KZn2BO3Cl2 (space group R32, #155), biaxial ε∥ = +1.5%, (0001) plane by PBEsol => lowest optical phonon at the zone centre (negative if imaginary) 46.25 cm⁻¹
PdHgF6 (space group R-3, #148), with the lattice vectors of NiHgF6 by PBEsol => lowest optical phonon at the zone centre (negative if imaginary) 98.43 cm⁻¹, mean electronic relative permittivity 4.308, long-wavelength refractive index (mean over directions) 2.075, birefringence (extraordinary less ordinary index) 0.050
MgSnZn2Te4 (space group I-4), on the lattice of CdSnZn2Te4 by r2SCAN => lowest optical phonon at the zone centre (negative if imaginary) 36.02 cm⁻¹
ordered Cs0.5K0.5Br (space group Fm-3m, #225), with the lattice vectors of RbKBr2 by PBEsol => lowest optical phonon at the zone centre (negative if imaginary) 85.26 cm⁻¹, mean electronic relative permittivity 3.232, long-wavelength refractive index (mean over directions) 1.798, birefringence (extraordinary less ordinary index) 0.000
Ta2Nb5 (space group I4/mmm, #139) by r2SCAN => lowest optical phonon at the zone centre (negative if imaginary) 29.66 cm⁻¹
CaMnSi2O6 (space group R-3, #148), uniaxially strained by -3% along [11-20] by PBEsol => lowest optical phonon at the zone centre (negative if imaginary) 91.38 cm⁻¹
CsCu2F3 (space group Immm, #71) by r2SCAN => lowest optical phonon at the zone centre (negative if imaginary) -36.84 cm⁻¹
Rh2AlSi2 (space group P-3m1, #164) by MACE-MPA-0 (machine-learned potential) => lowest optical phonon at the zone centre (negative if imaginary) 142.2 cm⁻¹
L1₂-ordered Pt3Ag, uniaxially strained by +0.8% along [001] by rVV10 => lowest optical phonon at the zone centre (negative if imaginary) 111.9 cm⁻¹
LaNiSi2 (space group R-3m, #166) by HISS => lowest optical phonon at the zone centre (negative if imaginary) 142.1 cm⁻¹
CdZnSnSe4 (space group I-4, #82) by r2SCAN+D3(BJ) => lowest optical phonon at the zone centre (negative if imaginary) 58.73 cm⁻¹, mean electronic relative permittivity 7.070, long-wavelength refractive index (mean over directions) 2.659
luzonite Cu3AsS4, uniaxially strained by +1% along [100] by PBEsol => lowest optical phonon at the zone centre (negative if imaginary) 76.24 cm⁻¹